Computed values

Compound & Space group & System & Theory & Result & measured \\
\hline
Tb$_{2}$Ti$_{2}$O$_{5}$S$_{2}$ & I4/mmm & - & DFT-PBE & ρ 5.56 g/cm³; signed distance to the hull of all other phases (positive above) -38 meV/atom & - \\
U3Ni3Sb4 & I-43d & - & DFT-PBE & V/N 20.8 Å³/atom & - \\
MnNiAs & Pnma & - & DFT (r2SCAN) & formation energy per atom -0.40 eV per atom & - \\
Ba$_{2}$Fe$_{2}$Al$_{2}$H$_{13}$ & P1 & element: Fe & r²SCAN, calibrated & ⁵⁷Fe Mössbauer isomer shift δ 0.13 mm/s & - \\
ThTe$_{2}$ & P$\bar{3}$m1 & - & hybrid DFT (HSE06) & calculated lowest direct bandgap 2.25 eV & - \\
CsAu & P6$_{3}$/mmc & - & r²SCAN+rVV10 & formation energy per atom -0.32 eV per atom & - \\
Rb$_{3}$AlAs$_{2}$ & Ibam & - & r²SCAN+rVV10 & ρ 3.57 g/cm³; signed distance to the hull of all other phases (positive above) 10 meV/atom; atomization energy per atom 2.70 eV per atom & - \\
hexagonal cesium ruthenium oxide CsRuO3 & P6_3/mmc & - & hybrid DFT (HSE06) & calculated band gap E$_{g}$ 2.65 eV & - \\
Fe2NiIrPt & Cm & - & DFT (r2SCAN) & formation energy per atom -0.13 eV per atom & - \\
Y$_{2}$BiO$_{3}$Br$_{3}$ & C2/m & - & hybrid DFT (HSE06) & calculated band gap E$_{g}$ 4.19 eV & - \\
Ba2TiO3(TeO3) & R3m & - & r²SCANh & net magnetic moment μ 0.00 μB per atom & - \\
LiBF$_{4}$ & I$\bar{4}$2m & - & HSEsol & calculated lowest direct bandgap 11.25 eV; ρ 2.36 g/cm³; signed distance to the hull of all other phases (positive above) 37 meV/atom & LiBF4 (P3121): density = 1.967 g/cm³ \\
perovskite NaMgH$_{3}$ & - & - & an optimally tuned hybrid & calculated band gap E$_{g}$ 6.12 eV & - \\
hexagonal cesium tantalum telluride CsTaTe3 & P6_3/mmc & - & r²SCAN+rVV10 & V/N 35.6 Å³/atom & - \\
Ta$_{4}$FeP & I422 & - & DFT (r2SCAN) & signed distance to the hull of all other phases (positive above) -32 meV/atom; electronic DOS g(E$_{F}$) 0.37 per eV per atom & - \\
VOF$_{2}$ & P4mm & - & r²SCAN+rVV10 & formation energy per atom -2.99 eV per atom & - \\
Fe$_{5}$O$_{3}$Br$_{9}$ & Cm & - & r²SCAN+U+rVV10 & formation energy per atom -0.81 eV per atom & - \\
NaNi$_{2}$P$_{2}$ & I4/mmm & - & DFT-PBE & net magnetic moment μ 0.00 μB per atom & - \\
Mn9Be5Si13 & I4mm & - & PBEsol+DMFT at 600 K with a fixed double counting, paramagnetic & paramagnetic DMFT band gap 0.0 eV; m*/m$_{band}$ (DMFT) 1.3; Sommerfeld coefficient γ per formula unit from DMFT 26.0 mJ/(mol K²); largest DMFT instantaneous on-site magnetic moment (z component) 1.74 Bohr magnetons; largest long-lived local moment along one axis in paramagnetic DMFT 0.2 Bohr magnetons & - \\
(H$_{3}$O)Cl·H$_{2}$O & Pm & - & hybrid DFT (HSE06) & calculated band gap E$_{g}$ 6.57 eV & - \\
TaNi$_{2}$P & Pnma & - & DFT (r2SCAN) & V/N 12.3 Å³/atom & - \\
Si$_{2}$O(SO$_{4}$)$_{3}$ & P6$_{3}$22 & - & DFT (r2SCAN) & ρ 1.97 g/cm³; atomization energy per atom 4.81 eV per atom & - \\
Ta2NiCSe & R-3m & - & r²SCAN+rVV10 & V/N 15.0 Å³/atom & - \\
LiBaSeF & P4/nmm & - & hybrid DFT (HSE06) & formation energy per atom -2.63 eV per atom & - \\